First-principles data

crystal & system & method & remark & stable charge state q for EF at valence-band maximum of β-Ga2O3 [e] \\
\hline
oxygen vacancy (V_O) in the vicinity of the β-Ga2O3(-201)/amorphous SiO2 interface & 1.0 Å into the β-Ga2O3 from interface 1 & r2SCAN & one site in one model; shallow levels aren't counted & 2 \\